| Crystal | Case | Method | Remark | EB(O 1s) (adsorbate-free surface E_vac = 0, calibrated to one experimental line) [eV] | EB(O 1s) − EB(substrate O 1s) [eV] |
|---|---|---|---|---|---|
| OH-terminated amorphous HfO2 (6.7 OH nm⁻²) | surface O atom (bonded to H and Hf, and to Mo of the adsorbate; 0.1 Å below the adsorbate-free surface's top heavy atom; one of 2 alike) beside intact adsorbed Mo(NMe2)4, surface coverage 0.84 nm⁻² | HSE06 ΔSCF on r²SCAN+rVV10 geometries | its lab check passed, but had no case like this; one small patch, and a learned potential made the glass; a lower magnetic state wasn't used; at best metastable, as a reacted form is lower | 536.02 | 1.67 |
| fluorinated wurtzite-phase ZnO(10-10) carrying 11.9 F/nm² | O atom (bonded to Ru; one of 3 alike) of intact adsorbed RuO4, surface coverage 0.75 nm⁻² | PBEsol ΔSCF on r²SCAN+rVV10 geometries | its lab check passed, but had no case like this; the surface is metastable, as it has a lower form; less sure, as electrons probably drifted into a level that the hole pulls down | 538.00 | 0.81 |